Simulation summary

Formula, System, Theory, Remark, "Fermi level, counted upwards from the conduction band minimum, at which the ion takes two electrons and parts into a neutral O vacancy and a distant ion (charge +1) [eV]"
"fluorine-on-oxygen substitutional defect in InGaZnO₄ (amorphous, low density, 5.53 g/cm³)", "threefold O site in the pristine host, with Ga at 1.85 Å and Zn at 1.87 and 1.97 Å", HSE06 (relaxed in HSE06), a learned potential made the glass; not checked against measurements; one site in one model; may include the glass's own relaxation; the glass itself moved as HSE06 relaxed it, 0.79
Cl on O's site in amorphous In-Ga-Zn oxide (In:Ga:Zn = 1:3:6), "at an O site originally bonded to Zn at 1.93 Å, Zn at 1.98 Å, Zn at 2.00 Å, Zn at 2.11 Å", DD-PBE0, a learned potential made the glass; not checked against measurements; one site in one model, 0.09
Cl on O's site in amorphous Ga2O3, "at an O site originally bonded to Ga at 1.90 Å, Ga at 1.90 Å, Ga at 1.98 Å", HISS, a learned potential made the glass; not checked against measurements; one site in one model, -0.57
F dopant at the O site of amorphous Ga-Zn-O with cation ratio Ga:Zn = 1:2, "O site, original bond lengths 1.85 Å (Ga) and 1.97, 2.02, 2.12 Å (Zn)", DD-PBE0, a learned potential made the glass; not checked against measurements; one site in one model, -0.25
F on O's site in amorphous In-Zn oxide (In:Zn = 1:3), "at an O site originally bonded to Zn at 1.95 Å, Zn at 1.98 Å, Zn at 2.01 Å, In at 2.22 Å", DFT (r2SCAN), a learned potential made the glass; not checked against measurements; one site in one model, 0.85
F dopant at the O site of amorphous Ga-Zn-O with cation ratio Ga:Zn = 1:1, site-averaged, DD-PBE0, a learned potential made the glass; not checked against measurements, -0.45
Cl on O's site in amorphous In-Ga oxide (In:Ga = 1:1), "at an O site originally bonded to Ga at 1.85 Å, Ga at 1.88 Å, Ga at 2.04 Å", DFT (r2SCAN), a learned potential made the glass; not checked against measurements; one site in one model, 0.79
substitutional F at the O site in a-InGaZnO with In:Ga:Zn = 1:4:1, in place of an O atom that had two Ga neighbors at 1.81 and 1.91 Å and one In neighbor at 2.12 Å, DFT (r2SCAN), a learned potential made the glass; not checked against measurements; one site in one model, 0.80
substitutional F at the O site in a-InGaZnO with In:Ga:Zn = 1:3:2, on the oxygen site formerly bound to gallium at 1.84 and 2.01 Å and to zinc at 1.98 and 2.16 Å, HISS, a learned potential made the glass; not checked against measurements; one site in one model, -0.22
substitutional F at the O site in a-InGaZnO with In:Ga:Zn = 5:1:6, on the oxygen site formerly bound to zinc at 1.99 and 2.12 Å and to indium at 2.05 and 2.31 Å, DD-PBE0, a learned potential made the glass; not checked against measurements; one site in one model, 0.39
substitutional F at the O site in a-InGaZnO with In:Ga:Zn = 2:1:3, "O position, pre-defect bond distances (Å): 1.86 (Ga), 1.99 (Zn), 2.07 (Zn), 2.24 (In)", HISS, a learned potential made the glass; not checked against measurements; one site in one model, -0.17
F dopant at the O site of amorphous In-Zn-O with cation ratio In:Zn = 2:1, "O site, original bond lengths 1.98 Å (Zn) and 2.12, 2.12, 2.59 Å (In)", DD-PBE0, a learned potential made the glass; not checked against measurements; one site in one model, 1.09